r2SCAN+rVV10 gives a C atom (bonded to 3 H and In; C-In 2.16 Å) of intact adsorbed InMe3 on bare, unpassivated (1̄11) surface of the monoclinic polymorph of HfO₂ (coverage = 0.76/nm2) a d_C-H of 1.09 Å and a vertical position with respect to the top non-H surface atom prior to adsorption of 3.3 Å.